Computed values

Within HSE06, Mg on Al's site next to a vacancy of N in wurtzite AlN [P63mc] (charge +1, spin 1/2, about Cs symmetry, nucleus: Al with 4 N at 1.86 to 1.92 Å, 2.97 Å from the atom with the most spin, mean of 2 alike) is found to have a quadrupole coupling eQVzz/h of ²⁷Al of -3.48 MHz, a field-gradient asymmetry η of 0.87, a net spin on the atom (in its Voronoi cell) of 0.004 electrons, a net s spin on the atom (in its PAW sphere) of 0.001 electrons and a net p spin on the atom (in its PAW sphere) of 0.001 electrons.
A substitutional aluminum impurity at the yttrium site in bixbyite Y2O3 (charge -1, spin 1/2, on the Y site with 6 O at a mean 2.28 Å, about C1 symmetry, nucleus: Al with 4 O at 1.85 to 1.89 Å, part of the defect, 3.64 Å from the atom with the most spin) was studied in HSE06, where its quadrupole coupling eQVzz/h of ²⁷Al equals -4.61 MHz, its field-gradient asymmetry η equals 0.43, its net spin on the atom (in its Voronoi cell) equals 0.004 electrons, its net s spin on the atom (in its PAW sphere) equals 0.002 electrons and its net p spin on the atom (in its PAW sphere) equals 0.001 electrons.
Within PBEsol on HSE06 geometries, a substitutional strontium impurity at the lanthanum site paired with a substitutional aluminum impurity at the lanthanum site in hexagonal La2O3 (charge 0, spin 1/2, about C1 symmetry, nucleus: Al with 4 O at 1.79 to 1.81 Å, part of the defect, 3.36 Å from the atom with the most spin) (remark: a lower, rearranged state exists) is found to have a quadrupole coupling eQVzz/h of ²⁷Al of 6.22 MHz and a net spin on the atom (in its Voronoi cell) of -0.001 electrons.
Within PBEsol on HSE06 geometries, Rh on Al's site in alpha-Al2O3 [R-3c] (charge +1, spin 1/2, about C1 symmetry, nucleus: Al with 6 O at 1.83 to 2.01 Å, 2.84 Å from the atom with the most spin) is found to have a quadrupole coupling eQVzz/h of ²⁷Al of -2.41 MHz and a net spin on the atom (in its Voronoi cell) of 0.002 electrons.
Within r2SCAN on HSE06 geometries, a substitutional silicon impurity at the zirconium site paired with a substitutional aluminum impurity at the zirconium site in monoclinic ZrO2 (charge 0, spin 1/2, about C1 symmetry, nucleus: Al with 6 O at 1.87 to 2.02 Å, part of the defect, 4.98 Å from the atom with the most spin) (remark: a lower, rearranged state exists) is found to have a quadrupole coupling eQVzz/h of ²⁷Al of 5.60 MHz and a net spin on the atom (in its Voronoi cell) of 0.000 electrons.
Within r2SCAN on HSE06 geometries, a substitutional iron impurity at the gallium site paired with a substitutional aluminum impurity at the gallium site in monoclinic Ga2O3 (charge 0, spin 5/2, on the Ga site with 6 O at a mean 2.00 Å and the Ga site with 6 O at a mean 2.00 Å, about C1 symmetry, nucleus: Al with 6 O at 1.89 to 2.00 Å, part of the defect, 3.03 Å from the atom with the most spin) is found to have a quadrupole coupling eQVzz/h of ²⁷Al of 2.15 MHz and a net spin on the atom (in its Voronoi cell) of 0.003 electrons.